Computed values

- ZnSnAsP (I212121), 1 + 1 superlattice: HSE mean distance from As to its 4 nearest neighbours 2.536 Å
- Ca2Mn2SbAsH2 (P21/m), 2 + 2 superlattice: GGA-PBEsol (remark: not the ground state) mean distance from As to its 4 nearest neighbours 2.395 Å, mean distance from Sb to its 4 nearest neighbours 2.549 Å
- orthorhombic ordered GaAs<sub>0.5</sub>P<sub>0.5</sub> (Pca2<sub>1</sub>), 2 + 2 superlattice: HSE mean distance from As to its 4 nearest neighbours 2.451 Å
- MnRuAs2P2 (P2), 2 + 2 superlattice: r²SCAN mean distance from As to its 4 nearest neighbours 2.433 Å, mean distance from P to its 4 nearest neighbours 2.357 Å